Computed values

According to DFT (r2SCAN), Au2CCoMg (space group P4/mmm, #123) has a net magnetic moment of 0.31 μB per atom.
At the PET-OMat-S (machine-learned potential) level, GaPt2Pu2 (space group P4/mbm, #127) (remark: not the ground state) shows a volume of 21.6 Å³ per atom.
According to DFT (PBEsol), Co4CuNb2W (space group Pmmm, #47) has a density of states within about 0.2 eV of the Fermi level of 0.856 states/eV per atom.
At the DFT (PBEsol) level, AlFe4Si3 (space group P4/mmm, #123) (-1.6% equibiaxial strain in (100)) shows a density of states within about 0.2 eV of the Fermi level of 0.426 states/eV per atom, an energy relative to the unstrained cell of 9.183 meV/atom and a mean in-plane stress, positive in tension of -9.058 GPa.
At the DFT (r2SCAN) level, TaNb3As2P2 (space group Cm) shows a formation energy of -0.92 eV per atom.
According to DFT (r2SCAN), Ti5Al2C3 (space group R-3m) (-1% uniaxial strain along [11-20]) has a volume of 13.1 Å³ per atom.
According to SCAN, Al2Ga2S5Se (space group C2, #5) has a mean electron effective mass of 0.45 electron masses.
At the hybrid DFT (HSE06) level, Ga2AlN2Sb (space group P3m1) shows a calculated band gap of 0.00 eV.